Lu substituting for Y (site 2 of 4) in Y4CuSn8 (Pmm2) (1 in 8) was studied in DFT-r2SCAN (remark: doubtful), where its DOS near E_F (about ±0.4 eV) equals 0.342 states/eV per atom. monoclinic Cu2SbPS6 (Cm) was studied in DFT-r2SCAN (remark: doubtful), where its harmonic average of the effective mass of holes over crystal directions equals 3.416 m₀. Within vdW-DF2, monoclinic Cu2Sn2P3Sb (C2) (remark: doubtful: it includes the strain energy of another functional's geometry) is found to have a formation energy from the elements of 0.06 eV atom⁻¹. Within DFT-HSE06, tetragonal Nb2VC2 (P4/mbm) is found to have a DOS near E_F (about ±0.4 eV) of 0.358 states/eV per atom, a G_H of 160.1 GPa, a Hill-averaged Young's modulus of 408.0 GPa, an elastic stiffness c11 of 509.3 GPa, an elastic stiffness c12 of 198.9 GPa and an elastic stiffness c13 of 195.6 GPa.